{"compound": "FrRbMnF5", "space_group": "Pmmm", "system": "Co substituting for Mn, 1 in 4", "method": "DFT (r2SCAN)", "net spin magnetization integrated over the cell [Bohr magnetons]": 0.000, "highest spin moment of any atom [Bohr magnetons]": 3.417}
{"compound": "monoclinic Fe5Co2Ni intermetallic", "space_group": "Pm, No. 6", "system": "neutral nickel on the iron site (next to 1 Co, 5 Fe and 2 Ni), 32 atoms per supercell", "method": "hybrid DFT (HSE06)", "electronic DOS in a window of about ±0.4 eV centered on the Fermi energy [states/eV per atom]": 0.333, "spin polarisation near the Fermi level [%]": -33.39, "net spin magnetization integrated over the cell [Bohr magnetons]": 74.83, "highest spin moment of any atom [Bohr magnetons]": 3.221}
{"compound": "orthorhombic RbPS3", "space_group": "Immm, No. 71", "system": "tin atom occupying a phosphorus lattice site, 1 in every 8 substituted", "method": "HLE17", "remark": "doubtful", "net spin magnetization integrated over the cell [Bohr magnetons]": 1.002}
{"compound": "LaZn5Ga2", "space_group": "Immm", "system": "Al substituting for Ga, 1 in 8", "method": "PET-OMAD-S (machine-learned potential)", "ΔE_sub [eV]": 0.3}